{"formula": "CSiV2", "sg": "R-3m", "xc": "DFT (PBEsol)", "density of states within about 0.2 eV of the Fermi level [states/eV per atom]": 0.958, "mean Fermi velocity [10⁵ m/s]": 2.881}
{"formula": "Al2CoIr", "sg": "P4/mmm", "xc": "BLYP", "density of states within about 0.2 eV of the Fermi level [states/eV per atom]": 0.315, "mean Fermi velocity [10⁵ m/s]": 4.062, "spin polarisation near the Fermi level [%]": 17.22, "largest spin moment on one atom [μB]": 0.257}
{"formula": "FeH2Sn", "sg": "Cmmm", "case": "in the TiFeH2 lattice", "xc": "DFT (PBEsol)", "remark": "doubtful", "density of states within about 0.2 eV of the Fermi level [states/eV per atom]": 0.348}
{"formula": "CNNb2", "sg": "P3m1", "xc": "DFT (PBE)", "density of states within about 0.2 eV of the Fermi level [states/eV per atom]": 0.696}
{"formula": "CHfNTa", "sg": "P3m1", "xc": "DFT (PBEsol)", "density of states within about 0.2 eV of the Fermi level [states/eV per atom]": 0.666, "mean Fermi velocity [10⁵ m/s]": 3.232}
{"formula": "B4InP5", "sg": "R3m", "xc": "DFT-LDA", "remark": "doubtful", "density of states within about 0.2 eV of the Fermi level [states/eV per atom]": 0.160}
{"formula": "EuO", "sg": "Fm-3m", "case": "+1% uniaxial strain along [111], other dimensions held", "xc": "DFT (PBE)", "remark": "doubtful", "density of states within about 0.2 eV of the Fermi level [states/eV per atom]": 0.718, "spin polarisation near the Fermi level [%]": 83.92}
{"formula": "AsFeNa", "sg": "P4/nmm", "case": "ε_biax = -2.4% in the (001) plane", "xc": "DFT (PBE)", "remark": "doubtful: the average over energy may be far from the value at the Fermi level itself, and can even change the other way", "density of states within about 0.2 eV of the Fermi level [states/eV per atom]": 0.548}